Compound & Symmetry & Case & Theory & Remark & Result \\
\hline
Bi6S2Se2Te5 & C2/m & - & rVV10 & - & E_f -0.30 eV/atom \\
Zr2CoIr3In2 & C222 & - & LDA & - & N(E) within ~0.2 eV of E_F 0.332 states/eV per atom \\
CsNbO3 & R3m & - & r2SCAN & without LO-TO splitting & highest Γ-point phonon frequency 682 cm⁻¹ \\
B5PAsSb3 & R3m & - & PBEsol & - & atomic volume 15.7 Å^3/atom \\
Rb2MnCl4Br2 & I4/mmm & - & PBEsol & - & atomic volume 27.6 Å^3/atom \\
CsSbTe2 & R3m & - & r2SCAN & - & lowest zone-centre optic mode frequency (negative when imaginary) 42.72 cm⁻¹ \\
In2GaN3 & P-3m1 & at a pressure of 5 GPa & DD-r²SCANH & - & theoretical minimum direct band gap 1.948 eV \\
MgCdSn2P4 & I-4 & - & DD-RSH-CAM & - & theoretical band gap 1.55 eV \\
Ga2MoWO8F2 & P-4m2 & -1.6% [100] uniaxial strain & PET-OMat-S+D3(BJ) (machine-learned potential) & without LO-TO splitting & highest Γ-point phonon frequency 973 cm⁻¹ \\
InNbO4 & F-43m & - & r2SCAN & - & theoretical band gap 5.01 eV \\
FeNi7 & Fm-3m & - & BEEF-vdW & - & E_f -0.04 eV/atom \\
BaFe2Si2N & I4/mmm & - & WC & - & atomic volume 15.4 Å^3/atom \\
Cu2FeBr4 & I-42m & - & r2SCAN & - & atomic volume 25.7 Å^3/atom \\
La6AlInC2 & Fm-3m & - & SevenNet-0 (machine-learned potential) & - & atomic volume 28.6 Å^3/atom \\
Li2LaBiTe4 & P2/m & - & BEEF-vdW & - & CBM effective mass 0.28 m_e \\
CdMgZnS3 & Cc & - & r2SCAN & - & CBM effective mass 0.22 m_e \\